Computed values

Crystal & Symmetry & Method & Flat-lens zone efficiency at λ = 532 nm [%] \\
\hline
Pb2HfTiO6 & R3 & Meep, on r²SCAN with the gap of HSE06 & 59 \\
zinc-blende lutetium(III) nitride & - & Meep, on r²SCAN with the gap of HSE06 & 60 \\